Simulation summary

At the DFT-HSE06 level, 2H-molybdenum disulphide shows a theoretical band gap E_g of 1.42 eV.

At the r2SCAN+U+rVV10 level, Cu(HSO4)2 (P21/c) shows a theoretical E_g^dir of 2.31 eV.

At the an optimally tuned hybrid with spin-orbit coupling level, LiSr3CdAsS3 (R3m) shows a theoretical band gap E_g of 2.19 eV.

According to r2SCAN+rVV10, 2H-tantalum disulfide (P6_3/mmc) has a compression modulus of 54 GPa.